DFT results

We ran r2SCAN+rVV10 on the etch step (*O)3Si(OH) + HCl(g) → (*O)2SiCl(OH) + *OH (HCl breaking the Si-O back bond) on amorphous SiO2 with 1.4 free OH per nm² (at the Si that starts bonded to O at 1.62, O at 1.63, O at 1.65 and O at 1.66 Å, whose 1.66 Å bond breaks, 1.45 nm² cell) (remark: one patch of a glass that a learned potential made; one site of one small amorphous model; the surface is metastable, as it has a lower form) and found that its vacuum-referenced highest occupied eigenvalue of the slab prior to the step is -8.00 eV, its slab conduction band minimum (CBM) including surface states, relative to vacuum, before reaction is -2.21 eV and its change in surface-normal dipole per cell at the TS vs. the pre-reaction surface (outward positive) is -0.21 e Å.